YMg$_4$Ca (#187), (0001)-plane biaxial strain: -0.8%; PET-OMat-S (machine-learned potential); energy relative to the unstrained cell 0.813 meV/atom; mean in-plane stress, positive in tension -0.617 GPa
Zn2HgSeTe2 (I-4m2); HSE06; calculated band gap 1.1 eV
LiH$_2$OCl (#63), (100)-plane biaxial strain: -0.75%; r²SCAN (remark: without LO-TO splitting); highest zone-center phonon 3515 cm⁻¹
SnGeSeTe (Pm); LDA (remark: doubtful: it includes the strain energy of another functional's geometry); formation energy -0.2 eV per atom
Ga4TeSe2S (P3m1), -0.5% uniaxial strain along [11-20]; PBE+D3(BJ); calculated smallest direct gap 0.327 eV
LaFePtGe2 (I-4m2), +3% biaxial strain in the (001) plane; GGA-PBE; volume 20 Å³ per atom
TiZr$_2$S$_3$Se$_3$ (#156); MACE-MPA-0+D3(BJ) (machine-learned potential) (remark: without LO-TO splitting); highest zone-center phonon 324 cm⁻¹
ZrY (#187); PET-MAD-S 1.6 (machine-learned potential); volume 27 Å³ per atom